Calculations on BaNbAs2O8 (P-3m1) with PBEsol yield an E_f of -2.0 eV atom⁻¹.
Calculations on UWN4 (P4/mmm) (+1.5% biaxial strain in the (001) plane) with SG4 yield a volume per atom of 11 Å3/atom.
Calculations on HfTaW2Ge2 (P4mm) with r2SCAN yield a DOS near EF (about ±0.2 eV) of 0.660 states/eV per atom.
With HSE06, we obtain for Rb2TaNbO6 (Imm2) (+3.38% shear strain between [010] and [100]) an electron effective mass of 0.56 mₑ.
Calculations on SiSe2 (silicon diselenide) (P6_3/mmc) with rev-vdW-DF2 yield an energy relative to the I-42d phase of 423.7 meV/atom.
With LDA, we obtain for Cs2H2Te (C2/c) (+2% biaxial strain in the (010) plane) a volume per atom of 32 Å3/atom.
With rVV10, we obtain for Cu2Te (C2/m) an E_f of 0.0 eV atom⁻¹. As measured, Cu2Te (phase not stated) has a formation enthalpy of -10 kcal/mol (298 K).
With PET-MAD-S 1.6 (machine-learned potential), we obtain for Rb2AsSnH (P21/m) a bulk modulus B0 of 19 GPa.
With HSE06, we obtain for Pb2CdSnTe4 (R3m) (at 1.5 GPa) a volumetric change of -3.033 %.
With HSE06+D3, we obtain for CaPS3 (R-3) a calculated Eg of 3.9 eV.
With WC, we obtain for Zr3Te2Se (R32) a calculated Eg of 0.0 eV.
With optB88-vdW, we obtain for C3Br5AuClN (P2_1/m) (remark: doubtful: the cell's symmetry or starting geometry may have kept it from a lower structure) an electron effective mass of 1.64 mₑ.